compound  symmetry  method  result
Mg₃WN₄  Pmn2₁, #31  DFT (r2SCAN)  average atomic basin volume of magnesium from Bader analysis 5.3 Å3; average atomic basin volume of tungsten from Bader analysis 11.8 Å3; average atomic basin volume of nitrogen from Bader analysis 18.8 Å3
Bi₄MgTe₇  P3̄m1, #164  r2SCAN+rVV10  mean energy of the filled tellurium 5p states measured from the valence band edge -2.33 eV
Mg2B2O5  P21/c  r2SCAN + spin-orbit coupling  Eg (r2SCAN+SOC) 6.11 eV
Li₅PuO₆  C2/m, #12  r2SCAN shifted to the HSE06 gap  threshold energy for direct absorption of 1 per micrometer 3.33 eV; calculated E_onset − Eg 0.28 eV; threshold energy for direct absorption of 10 per micrometer 3.50 eV; linear absorption coefficient (direct transitions, 589 nm) 0.00 per μm; theoretical maximum power conversion efficiency of a 0.5 μm thick solar cell from direct absorption 2.0 %
PrAsO₄  I4₁/a, #88  DFT (r2SCAN)  C11 232 GPa; C12 122 GPa; C13 101 GPa; C33 205 GPa; C44 63.7 GPa; C66 78.7 GPa
Fe2O2(TeO3)  P21/c  r2SCAN+U  mh* along b 3.2 m0; mh* (5° from c) 9.6 m0; hole effective mass at 5° from the a* axis 30 m0
CaS2O7  P-1  DFT (r2SCAN)  K/G 2.10; longitudinal elastic wave velocity (vl) 4.10 km s⁻¹; sound velocity vT (shear mode) 2.21 km s⁻¹; mean acoustic wave velocity 2.47 km s⁻¹; Debye characteristic temperature 287 K; minimum lattice thermal conductivity 0.72 W/(m K)
PuCl4  Cmmm  r2SCAN+rVV10  electron mass parallel to the a-axis 2.5 m0; electron mass parallel to the c-axis 4.0 m0; effective mass of electrons along the crystallographic b axis 11 m0
Fr₂EuP₂O₇  C2/c, #15  DFT (r2SCAN)  volume 17.9 A^3/atom
Er₃B₅O₁₂  Pmna, #53  r2SCAN shifted to the HSE06 gap  refractive index at 589 nm for light polarized along a 1.82; RI at 589 nm (along b) 1.82; refractive index for 589 nm light polarised parallel to the c-axis 1.78
Mg₂Pd₃Si  R3̄m, #166  hybrid DFT (HSE06)  calculated band gap 0.00 eV
Sc₂Pd₃Ge₂  C2/m, #12  DFT (r2SCAN)  Bader partial charge averaged over Sc sites 1.63 e; Bader partial charge averaged over Pd sites -0.67 e; Bader partial charge averaged over Ge sites -0.63 e
C₁₁H₉CuN₂O₆P  P1̄, #2  hybrid DFT (HSE06)  calculated band gap 3.64 eV
SrZrAs₂  R3m, #160  r2SCAN+rVV10  Bader partial charge averaged over Sr sites 1.38 e; Bader partial charge averaged over Zr sites 1.83 e; Bader partial charge averaged over As sites -1.60 e
Li2Mn3O7  P-1  hybrid DFT (HSE06)  maximum absolute site-projected moment within Mn spheres 2.61 Bohr magnetons
NaZnCl₃  C2/c, #15  r2SCAN+rVV10 shifted to the HSE06 gap  principal index of refraction at λ = 589 nm with vibration direction 3° from c 1.66; RI at 589 nm (along b) 1.67; refractive index nearly perpendicular to (100) at a wavelength of 589 nm 1.67